Q: What does r2SCAN+rVV10 give for the silver chloride Ag3Cl8 (C2/m)?
A: The average Ag Bader charge is 0.83 e and the average Cl Bader charge is -0.31 e.

Task: estimate the r²SCAN result for PdCuAu4 (C2/m).
Answer: palladium 4d occupation number per atom 9.5, mean energy of the filled palladium 4d states measured from the Fermi level -2.27 eV, copper 3d occupation number per atom 9.8, mean energy of the filled copper 3d states measured from the Fermi level -2.14 eV, gold 5d occupation number per atom 9.7 and mean energy of the filled gold 5d states measured from the Fermi level -4.35 eV

Q: What does r²SCAN give for ordered ScGa0.5Al0.5 (P4/mmm)?
A: The elastic shear modulus is 41.7 GPa, the E-modulus is 107 GPa, the Poisson ratio is 0.28, the mass density is 4.10 g/cm3, the inverse volume compressibility is 82.0 GPa and the universal elastic anisotropy index is 5.9.

Q: What does r²SCAN give for Pr2Sn2O7 pyrochlore?
A: The density of states effective mass for electrons is 0.34 mₑ, the N_C (300 K) is 5e+18 cm^-3, the energy of the next conduction band above the lowest one is 1.54 eV, the effective hole mass is 2.0 mₑ, the m*_DOS,h is 4.5 mₑ and the effective density of states in the valence band at 300 K is 2.4e+20 cm^-3.

Task: estimate the r²SCAN result for the lanthanum copper silicide La3Cu2Si3 (Cmcm).
Answer: ε″ (interband, 0.5 eV) 46, ε″ (interband, 0.75 eV) 31, ε″ (interband, 1 eV) 20, ε″ (interband, 1.25 eV) 20, ε″ (interband, 1.5 eV) 20 and ε″ (interband, 2 eV) 17

Task: estimate the r2SCAN+rVV10 shifted to the HSE06 gap result for C24H36N2NiO8 (P1).
Answer: long-wavelength refractive index 1.63, electronic dielectric constant 2.64, real part of the complex refractive index at 589 nm 1.65, static electronic birefringence 0.064, birefringence Δn at 589 nm 0.071 and Abbe's number 44

Task: estimate the r2SCAN shifted to the HSE06 gap with spin–orbit coupling result for Cs2TlSbBr6 (P21/c).
Answer: calculated excess of the optical onset over the energy gap 0.31 eV, threshold energy for direct absorption of 10 per micrometer 2.61 eV, α_direct at λ = 589 nm 4.2 per μm and theoretical maximum power conversion efficiency of a 0.5 μm thick solar cell from direct absorption 24.2 %

Task: estimate the r²SCAN result for CaTiPt (P4/nmm).
Answer: unscreened free-carrier plasma energy ħω_p 3.41 eV, smallest eigenvalue of the unscreened plasma frequency tensor 1.96 eV, lowest plasmon frequency 11.84 eV, localised surface plasmon Q factor (−ε_1/ε_2) for 633 nm light 0.05, opaque-surface solar absorptance α_sol 53 % and visible light transmission (VLT) through a 10 nm film 39 %

Q: What does r2SCAN+rVV10 give for GdHBrF (R-3m)?
A: The modulus of the hydrogen nuclear quadrupole coupling e²Qq/h is 0.035 MHz, the position of the highest-frequency peak in the hydrogen NQR spectrum is 0.026 MHz, the main component V_zz of the EFG tensor at Br is 0.91 ×10²¹ V/m², the Br quadrupolar asymmetry parameter η_Q is 0.01, the modulus of the bromine nuclear quadrupole coupling e²Qq/h is 6.78 MHz and the position of the highest-frequency peak in the bromine NQR spectrum is 3.39 MHz.

Task: estimate the r²SCAN result for the Ag-Zn-Ga compound AgZn3Ga12 (C2/m) (remark: elastically unstable).
Answer: mass density 6.75 g/cm3

Q: What does r²SCAN give for the Mn-Pd-Cu compound MnPd3Cu4 (Immm) (remark: metallic, and in good metals electrons carry most of the heat)?
A: The B/G is 2.80, the longitudinal wave speed c_L is 4.91 km s⁻¹, the transverse acoustic velocity is 2.41 km s⁻¹, the mean sound velocity v_m is 2.71 km s⁻¹, the Θ_D is 341 K and the minimum phonon thermal conductivity is 0.97 W/m·K.

Task: estimate the r²SCAN result for the Y-Ag-Al compound Y2Ag7Al3 (P2/m).
Answer: ε″ (interband, 3 eV) 9.4 and ε″ (interband, 5 eV) 6.0

Q: What does r2SCAN+rVV10 give for C16H15NO3S2 (P-1)?
A: The formation energy from the elements is -0.14 eV atom⁻¹.

Task: estimate the r²SCAN result for NbAsO4 (Pnna).
Answer: cell volume per atom 13.4 Å³/atom

Task: estimate the r²SCAN result for the Pt-Au-Ga compound Pt3Au2Ga8 (Cmmm).
Answer: L* value 83, a* coordinate in CIELAB color space -1, yellowness (b*) 3 and C* value in CIELAB color space 3

Q: What does r²SCAN give for the yttrium nickel platinum silicide Y2NiPtSi4 (Amm2)?
A: The unscreened free-carrier plasma energy ħω_p is 4.63 eV, the smallest eigenvalue of the unscreened plasma frequency tensor is 3.63 eV, the lowest plasmon frequency is 17.38 eV, the opaque-surface solar absorptance α_sol is 44 %, the visible light transmission (VLT) through a 10 nm film is 29 % and the width of the hyperbolic region is 0.00 eV.

Task: estimate the r²SCAN result for Pt4Sn (I4/m).
Answer: ε″ (interband, 3 eV) 11 and ε″ (interband, 5 eV) 7.9

Task: estimate the r2SCAN+rVV10 result for C26H34N4 (P-1).
Answer: average C Bader charge 0.15 e, average H Bader charge 0.02 e and average N Bader charge -1.08 e

Q: What does r²SCAN give for the Ca-Ni-Rh compound Ca2Ni2Rh (Immm)?
A: The Ca 3d PDOS at E_F (states/eV/Ca atom) is 0.13, the Ni 3d PDOS at E_F (states/eV/Ni atom) is 0.45 and the Rh 4d PDOS at E_F (states/eV/Rh atom) is 0.53.

Q: What does r²SCAN give for the barium hafnium oxide BaHf2O5 (C2/m)?
A: The stiffness matrix element C46 is -13.3 GPa.

Task: estimate the r2SCAN+rVV10 result for Sn4SbTe7 (P-3m1).
Answer: Bader volume averaged over Sn sites 24.2 Å3, Bader volume averaged over Sb sites 25.6 Å3 and Bader volume averaged over Te sites 37.5 Å3

Task: estimate the r²SCAN result for the iron titanium sulfide FeTi3S6 (R-3).
Answer: net magnetization 0.15 T and spin polarization at E_F -47 %
Experimentally, FeTi3S6 (phase not stated) has a saturation moment per atom of 0.21 μB (saturation moment, per intercalated metal atom).

Q: What does r²SCAN give for the V-Ru-Ir compound VRuIr (Cmcm)?
A: The absorptive part ε_2 of the interband dielectric function averaged from 800 to 2500 nm is 63.

Q: What does r²SCAN give for Ba5Ge2N6 (C2/c)?
A: The elastic shear modulus is 25.2 GPa, the E-modulus is 67.2 GPa, the Poisson ratio is 0.34, the mass density is 5.78 g/cm3, the inverse volume compressibility is 65.1 GPa and the universal elastic anisotropy index is 0.98.